DFT results

orthorhombic hafnium disilicide in #63, 0.2 at.% excess Hf by RPBE + dilute-defect thermodynamics (remark: the same calculation in r2SCAN missed its lab check on diffusion in compounds) → effective activation energy for diffusion via Si vacancies along the b axis at 300 °C (formation + migration) 1.63 eV, effective activation energy for diffusion along b via the Hf antisite-vacancy pair at 300 °C (formation + migration) 3.38 eV, sum of effective formation and migration energies for Si interstitial diffusion along b at 300 °C 5.11 eV